DFT results

HSE06-D3(BJ) on r²SCAN+rVV10 geometries run on bilayer of H-MoSTe (S-Mo-Te from the bottom) on MoSe2 in AbA BcB stacking, site letters run upward, cations lowercase and anions uppercase, layers constrained to equal in-plane lattice constants (remark: not checked against measurements) finished: potential step (top vacuum minus bottom vacuum) = 1465.3 mV
optB86b-vdW run on a parallel bilayer of WS2 in AbA BcB stacking, under a vertical pressure of 0.5 GPa, sites lettered from the bottom, anions in capitals (remark: not checked against measurements) finished: potential step (top vacuum minus bottom vacuum) = -65.4 mV, interlayer shear phonon frequency with the layers treated as rigid = 18.8 cm^-1, LB mode frequency (rigid-layer approximation) = 32.0 cm^-1, EVB(K) − E_(VB−1)(K) = 74 meV, difference in mean electrostatic potential at the atomic sites (upper layer minus lower) = -64.3 mV
HSE06-D3(BJ) on r²SCAN+rVV10 geometries run on H-type WSe2/MoSe2 heterobilayer with AbA/CbC stacking (bottom/top), site letters run upward, cations lowercase and anions uppercase, layers constrained to equal in-plane lattice constants (remark: not checked against measurements) finished: potential step (top vacuum minus bottom vacuum) = -25.9 mV
optB86b-vdW run on antiparallel bilayer of CdI2-type ZnCl2 on H-MoTe2 midway between AbA BaC and AbA CbA stacking, site letters run upward, cations lowercase and anions uppercase, layers constrained to equal in-plane lattice constants (remark: not checked against measurements) finished: potential step (top vacuum minus bottom vacuum) = 121.6 mV
HSE06-D3(BJ) on r²SCAN+rVV10 geometries run on a parallel bilayer of InSe in AbbA BccB stacking, under a vertical pressure of 2 GPa, sites lettered from the bottom, anions in capitals (remark: not checked against measurements) finished: potential step (top vacuum minus bottom vacuum) = -2.2 mV
optB86b-vdW run on AbA-CbC-stacked bilayer of Janus WSSe (Se-W-S, bottom to top) on MoSe2, site letters run upward, cations lowercase and anions uppercase, layers constrained to equal in-plane lattice constants (remark: not checked against measurements) finished: potential step (top vacuum minus bottom vacuum) = -675.9 mV, interlayer shear phonon frequency with the layers treated as rigid = 10.6 cm^-1, LB mode frequency (rigid-layer approximation) = 25.6 cm^-1
optB86b-vdW run on an antiparallel bilayer of CdI2-type PbCl2 on InSe in AbbA CbA stacking, sites lettered from the bottom, anions in capitals, strained to a common lattice (remark: not checked against measurements) finished: potential step (top vacuum minus bottom vacuum) = 82.3 mV, interlayer shear phonon frequency with the layers treated as rigid = 14.3 cm^-1, LB mode frequency (rigid-layer approximation) = 23.6 cm^-1
HSE06-D3(BJ) on r²SCAN+rVV10 geometries run on antiparallel-stacked HfS2 bilayer in the AbC AcB configuration, out-of-plane pressure of 1 GPa, stacking labeled bottom to top, anions in uppercase (remark: not checked against measurements) finished: potential step (top vacuum minus bottom vacuum) = 26.3 mV